DFT (r2SCAN) run on magnesium platinum oxide Mg2PtO4 (space group Imma) finished: volume = 11.1 Å³/atom
strained cells' stresses (r2SCAN+rVV10) run on perovskite CaS3Zr finished: longitudinal modulus, as AMSET was given it = 132 GPa
DFT (r2SCAN) run on AcCdIn intermetallic (space group C2/m) finished: formation energy = -0.55 eV/atom
hybrid DFT (HSE06) run on calcio-olivine (Ca2O4Si), temperature: 300 finished: lattice thermal conductivity along c at 300 K by the Boltzmann equation in HSE06 = 8.24 W/(m K)
hybrid DFT (HSE06) run on calcium bismuth telluride CaBi2Te4 (space group R-3m) finished: calculated band gap = 1.24 eV
hybrid DFT (HSE06) run on AsBi3S3Te3 (space group R3m) finished: calculated band gap = 0.40 eV
DD-r2SCANH run on CN2Na2 (space group C2/m) finished: excess of the least direct gap over the band gap by DD-r2SCANH = 0.22 eV
DFT (r2SCAN) run on titanium gallium silicide Ti2GaSi3 (space group C2), (100) face finished: work function = 4.02 eV